Computed values

| formula | case | functional | dTS(C–H) of the bond cleaved in the reaction [Å] | TS imaginary frequency (lower bound) [cm⁻¹] |
|---|---|---|---|---|
| bare Mo(110) | reaction C4H10N* → C4H9N + H* at a full inhibitor layer of butylamine (bound by BuNH2 → C4H10N* + ½ H2; 5.9 per nm²), 1.54 nm² cell | r2SCAN+rVV10 | 1.73 | 981 |